First-principles data

Cs$_2$Ca$_2$AsBi (P4mm) by r2SCAN (remark: doubtful: two programs disagree under PBEsol) -> harmonic average of the effective mass of holes over crystal directions 1.365 m_e
SnPb$_2$SSe$_2$ (P$\bar{3}$m1), +2% biaxial strain in the (10-10) plane by PET-MAD-S 1.6 (machine-learned potential) -> V/N 28 Å³ per atom
GaB2 (P6/mmm), on the lattice of AlB2 by rVV10 -> minimum optical phonon frequency ω$_{min}$ at the Γ point (imaginary modes negative) 160.8 1/cm
ZrLaSi$_3$ (P6$_3$/mmc) by PET-OMAD-S (machine-learned potential) -> compression modulus 99 GPa
GaAuHf (F$\bar{4}$3m) by RPA@r2SCAN -> formation energy -0.5 eV/atom
InZnScY (F$\bar{4}$3m), on the lattice of YScAgIn by PBEsol -> electron-phonon coupling strength λ 0.250, mean free path l$_e$ of conduction electrons at 300 K 4.967 nm
Ag$_3$Mg (Pmmm) by HSE06 -> calculated band gap E$_g$ 0.0 eV
AlGaZnS$_2$O$_2$ (C2), +2% biaxial strain in the (001) plane by MACE-MPA-0 (machine-learned potential) -> minimum optical phonon frequency ω$_{min}$ at the Γ point (imaginary modes negative) 68.53 1/cm